First-principles data

Ca2YS3 (Immm) was studied in DFT-r2SCAN, where its bulk elastic modulus equals 73 GPa.
Sr2YNi2AlO7 (Ima2) was studied in r2SCAN+U, where its bulk elastic modulus equals 119 GPa.
SrPd2SiP (I4mm) was studied in DFT-r2SCAN, where its bulk elastic modulus equals 110 GPa.
SnSb4Se7 (P-3m1) was studied in r2SCAN+rVV10, where its bulk elastic modulus equals 37 GPa.